Simulation summary

Crystal & Space group & Case & Theory & Remark & Result \\
\hline
gas-phase reaction NiCp2 + HF → NiCpF + CpH & - & - & ωB97M-V//PBE0-D3(BJ) & not checked against measurements; unsure, as CCSD(T) disagrees & 298 K reaction enthalpy 57.3 kJ mol⁻¹; free energy change ΔG for the reaction at 298 K, 1 bar 45 kJ mol⁻¹; free energy change ΔG for the reaction at 500 K, 1 bar 37 kJ mol⁻¹; free energy change ΔG for the reaction at 700 K, 1 bar 31 kJ mol⁻¹ \\
fluorite-type CoSi2 & - & migration of the Ag_Co–V_Co pair, path: the lowest for long-range travel & r2SCAN meta-GGA & not checked against measurements & lowest principal value of the migration dipole tensor, P_saddle − ⟨P_ground⟩ with the ground state averaged over its orientations (positive when it dilates the lattice) 3.1 eV; second-largest eigenvalue of the migration dipole tensor P_sad − ⟨Pgs⟩, ground state averaged over its orientations, positive sign for dilation 5.6 eV; ΔP_max, largest principal elastic dipole of the transition state after subtracting the orientation-averaged ground-state dipole (positive for dilatation of the crystal) 9.4 eV \\
amorphous SiO2 with a surface OH concentration of 4.1 × 10¹⁴ cm⁻² & - & etch step (*O)3Si(OH) + HF(g) + H2O(g) → (*O)2SiF(OH) + *OH + H2O(g) (HF breaking the Si-O back bond, with H2O as the proton's relay), at a site where one Si atom starts bonded to O at 1.59, O at 1.61, O at 1.64, O at 1.65 Å, 1.45 nm² cell & transition-state theory on ωB97M-V//r²SCAN+rVV10 with a CCSD(T) cluster correction & r2SCAN+rVV10 missed its lab check on barriers; one patch of a glass that a learned potential made; one site of one small amorphous model; the surface is metastable, as it has a lower form & log10 of the rate constant (s⁻¹) from the adsorbed state at 25 °C -5.9; log10 of the rate constant (s⁻¹) from the adsorbed state at 250 °C 1.4; log10 of the rate constant (s⁻¹) from the adsorbed state at 600 °C 5.2 \\
4H-CSi & - & silicon monovacancy paired with a carbon monovacancy, 4H polytype, charge 0, spin 1, on the hexagonal site of Si and the quasi-cubic site of C, about Cs symmetry, nucleus: Si with 4 C at 1.83 to 1.91 Å, 1.83 Å from the atom with the most spin, mean of 2 alike, the 3rd highest in isotropic coupling's size of 3 such & HSE06 hybrid DFT & the ground state is unsure; the isotropic part lacks core polarization & Fermi-contact hyperfine coupling a for silicon-29 9.30 MHz; anisotropic HF interaction constant b for ²⁹Si (defined by A∥ = a + 2b) -0.55 MHz \\
bare Mo(110) & - & C atom (in C5H4; bonded to H and 2 C, and to Mo of the surface; one of 2 alike) of the adsorbed product of the step C5H5* → C5H4* + H* (earlier: Cp is adsorbed alone), coverage 0.89 per nm² & r²SCAN ΔSCF on r²SCAN+rVV10 geometries & its lab check passed, but had no case like this; the product may have lower forms & C 1s core-level binding energy relative to EF (calibrated against one experimental peak) 284.64 eV \\
O vacancy in a-Ga2O3 & - & 180-atom sample no. 2, Fermi level at the conduction band minimum, against ½O2 & r2SCAN meta-GGA & a learned potential made the glass; not checked against measurements & formation plus migration energy for long-range diffusion, from the lowest-energy site, charge state +2 4.81 eV \\
Al(CH3CH(CH2)CH3)3 adsorbed on Al/Ni-terminated NiAl(110) precovered with 3.0 (Cp) per nm² & - & 1.64 nm² cell & RPBE//rev-vdW-DF2 & a rough estimate, and no saddle; the path's top lies elsewhere & penetration energy of the molecule through the preadsorbed layer vs. gas phase 3.59 eV \\
interstitial F in amorphous In-Ga-O with an In/Ga atomic ratio of 1/1 & - & mean over sites, Fermi level at the conduction band minimum, against ½F2 & DD-PBE0 & a learned potential made the glass; not checked against measurements & E^f (q = -1) -3.42 eV \\
gas-phase dissociative ionization e⁻ + InH(NMe2) → InH⁺ + NMe2 + 2 e⁻ & - & - & B2GP-PLYP-D3(BJ)//ωB97X-D3(BJ) & not checked against measurements & thermochemical onset at 0 K 9.06 eV \\
zinc-blende SiGe & F-43m & interstitial Fe, an ordered alloy, charge +1, spin 3/2, about C3v symmetry, nucleus: Ge with 4 Si at 2.38 to 2.40 Å, 4.89 Å from the atom with the most spin & DD-PBE0 on HSE06 geometries & the isotropic part lacks core polarization & isotropic component of the germanium-73 hyperfine tensor -1.50 MHz; ⁷³Ge axial hyperfine parameter b (defined by A∥ = a + 2b) -0.79 MHz \\
diamond (C) & - & native carbon interstitial, in its lowest form at each charge & HSE06 hybrid DFT & - & lowest eigenvalue of the elastic dipole tensor in charge state +1, with the Fermi level at the VBM (positive for lattice expansion) 10.0 eV; middle eigenvalue of the elastic dipole tensor, charge state +1, EF at the valence band maximum (positive for lattice expansion) 26.0 eV; maximum eigenvalue of the elastic dipole tensor Pij for q = +1 and EF = E_VBM (positive = expansive) 54.7 eV \\
GaN(0001) under +1.5% lateral strain with an adlayer of hydrogen outside the reaction site & - & reaction NH2* + H* → NH3(g) (recombinative desorption) at two neighbouring top atoms (Ga-NH2 and Ga-H), H on three top atoms in four, 1.08 nm² cell & RPBE//r²SCAN+rVV10 & not checked against measurements & reaction energy ΔEr to the isolated products 1.84 eV; ΔEr to the adsorbed product state, prior to desorption 0.64 eV; E_des of the gaseous product 1.19 eV \\
otherwise H-covered Si(001)-2×1 & - & band of the Si-Cl stretch of Cl bonded to Si (mixed with the motion of the slab's own bonds; one mode per cell) at the reacting site before the step Cl* + H* → HCl(g) (with both atoms from the first of two neighbouring top atoms that aren't dimerised (SiH-Cl and SiH-H); each site atom also has an outer H), 2.4 nm² cell & rev-vdW-DF2 & - & mean bond distance of the stretching bonds 2.090 angstrom \\
a-InGaZnO4 with an OH site density of 6.9 sites/nm² & - & reaction C4H9S* → C4H8 + S* + H* at a full inhibitor layer of butanethiol (bound by BuSH + OH* → C4H9S* + H2O; 5.2 per nm²), 1.16 nm² cell & HSE06-D3(BJ)//r²SCAN+rVV10 & r2SCAN+rVV10 missed its lab check on layers' densities and losses; one patch of a glass that a learned potential made; other bonds change too; the slab has a lower form & ΔE‡ 2.25 eV; energy of reaction to the adsorbed products 0.42 eV; energy of reaction to the separated products 0.81 eV; product desorption energy 0.39 eV \\
reactant complex of the gas-phase reaction CH3C(O)OH + Si(OH)(OSiH3)3 → H2O + Si(OSiH3)3(OC(O)(CH3)) & - & singlet; second reactant: a molecular model of a lone silanol; surface modeled: silica & r²SCAN-D4//ωB97X-D3(BJ) & not checked against measurements & enthalpy relative to the separated reactants at 298 K -44.6 kJ mol⁻¹ \\
α-quartz GeO2 & P3121 & B on Ge's site, charge +1, spin 1, about C1 symmetry, nucleus: Ge with 4 O at 1.73 to 1.81 Å, 3.35 Å from the atom with the most spin & r²SCAN on HSE06 geometries & a lower, rearranged state exists; the isotropic part lacks core polarization & isotropic component of the germanium-73 hyperfine tensor 5.91 MHz; ⁷³Ge axial hyperfine parameter b (defined by A∥ = a + 2b) -0.07 MHz \\
alpha-AlF3 & R-3c & interstitial Cr, with the pure elements as reservoirs & HSE06 hybrid DFT & a lower state may be missing; a hybrid suits this metal reservoir poorly; not checked against measurements & midgap formation energy 1.63 eV; thermodynamically stable charge state at EF = E_VBM + Eg/2 2 e; defect formation energy at the valence band maximum (q = +2) -8.90 eV; defect formation energy at the valence band maximum (q = +1) -3.19 eV \\
surface reaction between RuF5* and AlH2* giving RuF4* and AlH2F* on ruthenium (0001) & - & - & optB88-vdW//rev-vdW-DF2 & the same calculation in rev-vdW-DF2 missed its lab check; further bonds break past the saddle & ΔE‡ from the separately adsorbed reactants 0.08 eV \\
gaseous GeMe3(CH2tBu)⁺ & - & doublet, cation of: trimethyl(neopentyl)germane & ωB97X-D3(BJ) & - & ZPE correction 7.069 eV \\
CH3CC(ads) → CH2CC(ads) + H(ads) on the Ni(111) surface & - & - & harmonic transition-state theory on optB88-vdW//rev-vdW-DF2 & the same calculation in rev-vdW-DF2 missed its lab check on barriers & decadic logarithm of the forward rate coefficient in s⁻¹ at 200 °C 4.8; decadic logarithm of the forward rate coefficient in s⁻¹ at 300 °C 6.2; decadic logarithm of the forward rate coefficient in s⁻¹ at 400 °C 7.2; lg(k_rev/s⁻¹) at 300 °C, site-normalised, unit coverages 7.7 \\
beta-N4Si3 & - & silicon-site yttrium, charge -2, spin 1/2, about Cs symmetry, nucleus: Si with 4 N at 1.62 to 1.76 Å, 3.07 Å from the atom with the most spin, mean of 2 alike & r²SCAN on HSE06 geometries & this charge is never the stable one; the isotropic part lacks core polarization & Fermi-contact hyperfine coupling a for silicon-29 -61.0 MHz; anisotropic HF interaction constant b for ²⁹Si (defined by A∥ = a + 2b) -2.58 MHz \\
the gas-phase dissociation PtOCl → PtO + Cl & - & - & r²SCAN-D4//ωB97X-D3(BJ) & not checked against measurements; a ground state's spin is unsure & BDE(0 K) 3.52 eV \\
SiCl(CH3)3 on Co(0001) & - & - & rev-vdW-DF2 & this method missed its lab check on binding energies & G_ads (harmonic), 10 Pa, 200 °C 0.63 eV; G_ads (harmonic), 10 Pa, 300 °C 0.87 eV; G_ads (harmonic), 10 Pa, 400 °C 1.10 eV \\
monoclinic O2Zr & - & hydrogen at an interstitial site paired with fluorine at an interstitial site, in its lowest form at each charge & HSE06 hybrid DFT & the supercell may bias an open shell's anisotropy; not checked against measurements & ΔEf (q = +1, EF = E_VBM) at a hydrostatic volume change ΔV/V0 = -1.5% 25 meV; ΔEf (q = +1, EF = E_VBM) at a hydrostatic volume change ΔV/V0 = +1.5% -40 meV; formation enthalpy change of the defect in charge state +1 with -2% equibiaxial strain in the (001) plane, Fermi energy at the valence-band edge 107 meV; formation enthalpy change of the defect in charge state +1 with +2% equibiaxial strain in the (001) plane, Fermi energy at the valence-band edge -101 meV; formation energy change ΔE_form at the VBM for defect charge +1 (uniaxial stress ∥ [100], -1% strain) -42 meV; formation energy change ΔE_form at the VBM for defect charge +1 (uniaxial stress ∥ [100], +1% strain) 38 meV \\
bare MgO(100) & - & etch step PF3(g) → F (on 2 Mg) + PF2 (on 2 Mg and 1 O) (PF3 breaking its P-F bond), 1.41 nm² cell & HSE06-D3(BJ)//r²SCAN+rVV10 & not checked against measurements; the product is barely a minimum & relative energy of the product (separated reactants = 0) -0.35 eV \\
TaSi2 & P6222 & jump of one host Si atom into a neighboring Si vacancy, 2.55 Å jump with fractional vector 0.32, 0.16, 0.33 & RPBE & not checked against measurements & energy barrier Eb 0.80 eV \\
an adlayer of atomic F on Si-terminated MnP-type RhSi(011) (axes b < a < c) & - & 1.58 nm² cell & rev-vdW-DF2 & the surface itself rearranges; may be far too high, as forms that rebuild the surface were set aside & Φ at 12.6 adsorbates per nm² 6.87 eV; average QTAIM (Bader) charge per adsorbate at 12.6 nm⁻² -0.83 e; Φ at 17.7 adsorbates per nm² 7.02 eV; average QTAIM (Bader) charge per adsorbate at 17.7 nm⁻² -0.82 e; Φ at 18.9 adsorbates per nm² 7.19 eV; average QTAIM (Bader) charge per adsorbate at 18.9 nm⁻² -0.82 e \\
the gas-phase reaction VOCl3 + NH3 → VOCl2(NH2) + HCl & - & - & transition-state theory on ωB97M-V//PBE0-D3(BJ) & not checked against measurements; the barrier from the reactants' complex may be much higher & base-10 logarithm of the per-molecule reaction rate in s⁻¹ at 200 °C and p(co-reactant) = 100 Pa -5.8; base-10 logarithm of the per-molecule reaction rate in s⁻¹ at 300 °C and p(co-reactant) = 100 Pa -4.3; base-10 logarithm of the per-molecule reaction rate in s⁻¹ at 400 °C and p(co-reactant) = 100 Pa -3.2 \\
aqueous-phase reaction of HF2⁻ with SiH(SiH3)2-SiH3 (Si cluster model) that breaks the Si-Si bond & - & 3 further explicit waters, etchant at 1 mol/L, associative path & ωB97M-V/SMD//B3LYP-D4 & this method missed its lab check & complexation free energy at 25 °C (reactant complex minus separated reactants) 31.0 kJ mol⁻¹; G_rel of the 1st TS (Si–F formation with 2-fold H transfer, 25 °C, separated reactants as reference) 71.8 kJ mol⁻¹; ΔG(INT) vs. separated reactants (adduct, 25 °C) 66.5 kJ mol⁻¹; G(TS2) − G(separated reactants) for Si–Si cleavage with H transfer at 25 °C 108.5 kJ mol⁻¹; Gibbs free energy of the product complex relative to the separated reactants at 25 °C -53.9 kJ mol⁻¹ \\
wurtzite AlN with Mg and Zr substituting for 25% and 25% of all cations, respectively, and occupying entire [0001] cation columns & - & stress-free, Al24Mg12Zr12N48 cell & r2SCAN meta-GGA & the same calculation in HSE06 missed its lab check & calculated VBM–CBM gap (counting any defect levels) 2.9 eV \\
the gas-phase oxidative addition Ir(acac)(CO) + H2O → IrH(acac)(OH)(CO) & - & acac: acetylacetonate & ωB97X-D3(BJ) & - & partial charge on the product's iridium atom (Hirshfeld scheme) 0.28 e \\
polar Pca2₁ phase of HfO2 with 6.25 cat.% Al and 6.25 cat.% Ta & - & (001) film at -2% biaxial strain, one quasi-random Hf28Al2Ta2O64 cell & r2SCAN meta-GGA & not checked against measurements & a-axis lattice parameter 5.151 angstrom; b lattice parameter 4.891 angstrom; c-axis lattice parameter 5.099 angstrom \\